LiSrRu2O8 (space group C2/m); r2SCAN; absolute value of the nuclear quadrupole coupling constant of strontium: 63.8 MHz; max. NQR freq. (Sr): 10.5 MHz; Vzz(Ru): -2.90 ×10²¹ V/m²; Ru-site field-gradient asymmetry parameter: 0.38; absolute value of the nuclear quadrupole coupling constant of ruthenium: 32.3 MHz; max. NQR freq. (Ru): 9.43 MHz
NiV2O6 (nickel metavanadate) (space group C2/c); r2SCAN+U; electron mass 9° off the c-axis: 4.1 m_e; effective mass of electrons at an angle of 9° to the normal of the (100) plane: 11 m_e; b-axis electron effective mass: 12 m_e
La4Al3Sn (space group Pmm2); r2SCAN; elastic constant C44: 23.7 GPa; elastic constant C55: 15.6 GPa; elastic constant C66: 52.9 GPa
MgPd7 (space group Fm-3m); r2SCAN; bulk modulus: 165 GPa
Zr6MoIn5 (space group P2/m); r2SCAN; mean Zr Bader volume: 17.6 Å³; mean Mo Bader volume: 24.8 Å³; mean In Bader volume: 25.2 Å³
C10H7CuN7O (space group P-1); r2SCAN+rVV10; computed minimum direct band gap: 1.75 eV
Ba2Ag12In7 (space group P-6); r2SCAN; Ba 5p orbital occupancy per atom: 6.0; centre of gravity of the occupied Ba 5p states with respect to the Fermi energy: -13.99 eV; Ag 4d orbital occupancy per atom: 9.8; centre of gravity of the occupied Ag 4d states with respect to the Fermi energy: -5.08 eV; In 5s orbital occupancy per atom: 1.4; centre of gravity of the occupied In 5s states with respect to the Fermi energy: -5.60 eV
Na3La9O3(BO3)8 (space group P-62m); r2SCAN; me* in the ab plane: 1.9 m_e; effective electron mass in the c direction: 1.4 m_e
TlAgHgCl5 (space group C2/c); r2SCAN+rVV10; Tl 6s orbital occupancy per atom: 2.0; centre of gravity of the occupied Tl 6s states with respect to the Fermi energy: -3.05 eV; Tl 6p orbital occupancy per atom: 0.7; Ag 4d orbital occupancy per atom: 9.5; centre of gravity of the occupied Ag 4d states with respect to the Fermi energy: -3.33 eV; Hg 5d orbital occupancy per atom: 10
MgNiPt2O6 (space group Cmmm); r2SCAN+U; energy above hull (E_hull): 16 meV atom⁻¹; mass per unit volume: 8.93 g/cm^3; ΔEf with SOC: -1.305 eV/atom
AgAu4Zn3 (space group P4/mmm); r2SCAN; mean Bader effective charge QB of Ag: 0.16 e; mean Bader effective charge QB of Au: -0.51 e; mean Bader effective charge QB of Zn: 0.62 e
AgGa (space group R-3m); r2SCAN; ε′(633 nm): -27; imaginary dielectric function ε2(633 nm): 21
C16H8S4Se4 (space group P-1); r2SCAN+rVV10; hole effective mass mh* at 4° from the b* axis: 2.7 m_e; mh* (13° from c): 5.9 m_e; hole effective mass at 15° from the a* axis: 7.8 m_e
Ti2NbC (space group C2/m); r2SCAN; bare conduction-electron plasma energy Ep: 4.25 eV; lowest unscreened intraband plasma energy over electric-field directions: 2.84 eV; energy of the lowest-lying plasmon: 13.75 eV; total solar absorptance of an opaque surface: 42 %; visible transmittance T_vis at a film thickness of 10 nm: 23 %; width of the photon-energy range with hyperbolic dispersion: 0.00 eV
K3BiSe3 (space group P213); r2SCAN+rVV10; band center ε_4p − E_VBM of occupied Se states: -0.89 eV
ScIr3Si7 (space group R-3c); r2SCAN; imaginary part of the dielectric constant due to interband transitions at 0.5 eV: 1.3; imaginary part of the dielectric constant due to interband transitions at 0.75 eV: 5.1; imaginary part of the dielectric constant due to interband transitions at 1 eV: 6.6; imaginary part of the dielectric constant due to interband transitions at 1.25 eV: 9.9; imaginary part of the dielectric constant due to interband transitions at 1.5 eV: 14; imaginary part of the dielectric constant due to interband transitions at 2 eV: 14
LiHC2O2 (space group P-1); r2SCAN; absolute value of the nuclear quadrupole coupling constant of hydrogen: 0.196 MHz; max. NQR freq. (H): 0.149 MHz
NaUZrSe4 (space group Imma); r2SCAN+rVV10; magnitude of the U spin magnetic moment with spin-orbit coupling: 2.30 μB; magnitude of the Zr spin magnetic moment with spin-orbit coupling: 0.21 μB; net spin moment with SOC: 2.86 μB per formula unit
hexagonal zinc indium sulfide (space group P-3m1); r2SCAN+rVV10; bulk modulus: 39 GPa
Sc2Co4Ga3 (space group C2/m); r2SCAN; mean atomic volume: 13.9 Å³ per atom
Ba2SnGe2 (space group Cmmm); r2SCAN; elastic constant C44: 25.5 GPa; elastic constant C55: 36.0 GPa; elastic constant C66: 23.3 GPa
RbNa3Li12Si4O16 (space group I4/m); HSE06; computed minimum direct band gap: 6.69 eV; computed band gap in the presence of spin-orbit coupling: 6.59 eV
HfTi3Sb2As2 (space group P3m1); r2SCAN; mean atomic volume: 19.8 Å³ per atom
C20H26CuN4O8 (space group P-1); r2SCAN+rVV10; H–O nearest-neighbor distance: 0.99 Å; H–C nearest-neighbor distance: 1.08 Å; C–O nearest-neighbor distance: 1.24 Å; N–C nearest-neighbor distance: 1.29 Å; nearest-neighbour C–C distance: 1.38 Å; Cu–O nearest-neighbor distance: 1.92 Å